harmonic transition-state theory on rev-vdW-DF2 run on reaction MoCp(CO)2(NO)* → MoCp(CO)2* + NO* on Mo(110) (remark: this method missed its lab check on barriers; an earlier saddle may be higher; it probably has a faster way to split) finished: log10(k1/s⁻¹), forward step, T = 200 °C = 7.3, log10(k1/s⁻¹), forward step, T = 300 °C = 8.3, log10(k1/s⁻¹), forward step, T = 400 °C = 9.0, log10(k_rev/s⁻¹) at 300 °C, per site at unit coverages = 4.1, log10 of the reactive sticking coefficient at 300 °C = 0.0
harmonic transition-state theory on optB88-vdW//rev-vdW-DF2 run on the reaction RuO(cymene)* → Ru(cymene)* + O* on Ru(0001), cymene: p-cymene (remark: the same calculation in rev-vdW-DF2 missed its lab check on barriers) finished: log10(k1/s⁻¹), forward step, T = 200 °C = 11.6, log10(k1/s⁻¹), forward step, T = 300 °C = 11.8, log10(k1/s⁻¹), forward step, T = 400 °C = 12.0, log10(k_rev/s⁻¹) at 300 °C, per site at unit coverages = 6.6
harmonic transition-state theory on r2SCAN+rVV10//rev-vdW-DF2 run on reaction Ir(MeCp)* + O* → Ir* + cyclo[C(CH3)(O)CHCHCHCH]* on Ir(111) (remark: the same calculation in rev-vdW-DF2 missed its lab check on barriers; the saddle is only one stage's, and another may be higher; a much lower path may exist; DFT didn't follow the whole path) finished: log10 of the forward rate constant in site⁻¹ s⁻¹ at 200 °C and unit coverages = -10.5, log10 of the forward rate constant in site⁻¹ s⁻¹ at 300 °C and unit coverages = -6.7, log10 of the forward rate constant in site⁻¹ s⁻¹ at 400 °C and unit coverages = -4.0, log10(k_rev/s⁻¹) at 300 °C, per site at unit coverages = 5.5